Calculated properties

Crystal & Case & Method & Remark & Result \\
\hline
the reactant complex of the gas-phase reaction Al(CH3CH(CH3)O)(CH3)2 + cyclo[OSiH2OSiH2OSiH2] → Al(OSiH2OSiH2OSiH2CH3)(CH3CH(CH3)O)(CH3) & singlet; second reactant: a molecular model of a siloxane ring of three Si; surface modeled: silica & r2SCAN-D4//ωB97X-D3(BJ) & not checked against measurements & relative enthalpy ΔH at 298 K (isolated reactants taken as zero) -95.8 kJ/mol \\
Si(CH3)2(N(C(CH3)(NCH(CH3)2))(CH(CH3)2)) adsorbed on Cu(111) & - & r2SCAN+rVV10//rev-vdW-DF2 & the same calculation in rev-vdW-DF2 missed its lab check & formation energy referenced to gas-phase CH$_{4}$, NH$_{3}$, SiH$_{4}$ and H$_{2}$ 6.35 eV \\
O dangling bond on an O with a single Al neighbor near the interface of amorphous Al$_{2}$O$_{3}$ on single-layer MoS$_{2}$ & 0.3 Å from interface 2 on the amorphous Al$_{2}$O$_{3}$ side & HSE06+D3(BJ) & one site in one model; a metastable level; a nearby site is lower; a lower state of another sort isn't counted; includes a wider rearrangement of the stack; the carrier is trapped on other atoms nearby; this method missed its lab check & 0/-1 transition energy above the valence-band top of single-layer MoS$_{2}$ 1.33 eV \\
polar orthorhombic (Pca21) HfO$_{2}$ with B on 12.5% of the cation sites and compensating vacancies on 3.12% of the O sites & fully relaxed, single Hf$_{28}$B$_{4}$O$_{62}$ SQS & r2SCAN+rVV10 & - & effective coordination number of B 3.0; mean B bond length 1.385 Å; effective coordination number of Hf 6.5; mean Hf bond length 2.122 Å; effective coordination number of O 2.8; mean O bond length 1.973 Å \\
gaseous IrF(NH2) & name: amidofluoroiridium & ωB97M-V//ωB97X-D3(BJ) & a ground state's spin is unsure & Ir(6s) character of the hole left by vertical ionisation 48 %; Ir(5d) character of the hole left by vertical ionisation 44 %; N(2p) character of the hole left by vertical ionisation 4 %; root-mean-square radius of the orbital emptied on vertical ionisation 1.4 Å \\
reaction MoF6(g) + 7 SiH2Cl2(g) → MoSi2(s) + 7/2 SiCl4(g) + 3/2 SiF4(g) + 7 H2(g) & - & optB88-vdW//rev-vdW-DF2 & this method missed its lab check, putting depositions too far uphill & ΔE$_{el}$ for the reaction -7.42 eV; free energy change of the reaction at 200 °C, 1 bar of each gas -8.96 eV; free energy change of the reaction at 300 °C, 1 bar of each gas -9.23 eV; free energy change of the reaction at 400 °C, 1 bar of each gas -9.50 eV \\
amorphous oxide of In and Zn in the atomic ratio 1:3 & O atom (bonded to 1 In and 3 Zn at 1.91 to 2.16 Å) (the highest in coupling of 3 such), pristine, quenched model 4 & r2SCAN with semicore states & such values missed their lab check; a learned potential made the glass & C_Q(¹⁷O) 2.88 MHz \\
clean Co(0001) & inhibitor layer of butanal (bound by butanal → C4H7O* + ½ H2), simulation cell cross-section 1.47 nm² & optB88-vdW//r2SCAN+rVV10 & r2SCAN+rVV10 missed its lab check on layers' densities and losses & reaction energy per added molecule from 0 to 0.7 per nm² -0.90 eV; reaction energy per added molecule from 0.7 to 1.4 per nm² -1.01 eV; reaction energy per added molecule from 1.4 to 2 per nm² -0.76 eV; reaction energy per added molecule from 2 to 2.7 per nm² -1.03 eV; reaction energy per added molecule from 2.7 to 3.4 per nm² -1.00 eV; reaction energy per added molecule from 3.4 to 4.1 per nm² -1.15 eV \\
lone Zr atom on a free-standing graphene membrane with a 21.8° tilt grain boundary consisting of pentagons and heptagons & - & RPBE on r2SCAN+rVV10 geometries & not checked against measurements & through-plane migration barrier across the sheet from the landing site 4.80 eV \\
neutral Co atom interacting with a neutral Sr atom in vacuum & most stable electronic state found, E = 0 for the dissociated atoms & scalar-relativistic CCSD(T) & not checked against measurements & pair interaction energy at an interatomic distance of 0.35 Å 4569.0 eV; pair interaction energy at an interatomic distance of 0.4 Å 3162.6 eV; pair interaction energy at an interatomic distance of 0.45 Å 2274.2 eV; pair interaction energy at an interatomic distance of 0.5 Å 1662.1 eV; pair interaction energy at an interatomic distance of 0.6 Å 932.8 eV; pair interaction energy at an interatomic distance of 0.7 Å 536.7 eV \\
monoclinic HfO$_{2}$ (P21/c) missing 1.56% of its O atoms, with the resulting vacancies uncompensated & epitaxially constrained to the polar phase's -2% biaxially strained (001) plane, in its own most stable orientation, Hf$_{32}$O$_{63}$ cell & r2SCAN meta-GGA & not checked against measurements & shortest pseudocubic lattice parameter 4.929 Å; intermediate pseudocubic lattice parameter 5.140 Å; longest pseudocubic lattice constant 5.354 Å \\
clean Si0.5Ge0.5(001)-2×1, strained to the lattice of Si (−2.0%) & reaction AsH3(g) → AsH2* + H* (dissociative adsorption) at the two atoms of one dimer (bare Ge and bare Ge), 2.36 nm² cell & r2SCAN+rVV10 & one random arrangement of the alloy & zero-point energy correction to the activation energy from the adsorbed state -0.09 eV; ZPE correction to the apparent activation barrier, measured from the separated reactants -0.03 eV; ΔZPE_ads before reaction 0.06 eV; change in zero-point energy from the separated reactants to the product 0.05 eV \\